First-principles data

[DFT (PBE)] LaZn2Si2 [Imm2, orthorhombic]: crystallographic density Dx = 5.704 g/cm³, average nearest-neighbor distance = 2.611 angstrom, a-axis lattice constant = 4.320 angstrom, unit-cell edge length b = 4.476 angstrom, c-axis lattice parameter = 9.811 angstrom, average nearest-neighbor distance at the 16-coordinate La site = 3.316 angstrom
[DFT (PBEsol)] iridium monosilicide (IrSi) [P63mc, hexagonal]: density of electronic states g(E) within roughly 0.2 eV on either side of the Fermi level = 0.519 states/eV per atom, ⟨vF⟩ = 5.874 10⁵ m/s, total-energy difference E − E_Pnma = 687.1 meV atom⁻¹
[DFT (PBE)] RuCoPdNi [Pmmm, orthorhombic], (001) in-plane biaxial strain of +1.5%: density of electronic states g(E) within roughly 0.2 eV on either side of the Fermi level = 1.307 states/eV per atom, DOS spin polarization near EF = -23.17 %, maximum atom-resolved spin moment = 1.860 Bohr magnetons, strain energy per atom = 4.722 meV atom⁻¹, average in-plane stress (tensile positive) = 4.017 GPa
[r2SCAN meta-GGA] NaSnP [P4/nmm, tetragonal]: density of electronic states g(E) within roughly 0.2 eV on either side of the Fermi level = 0.463 states/eV per atom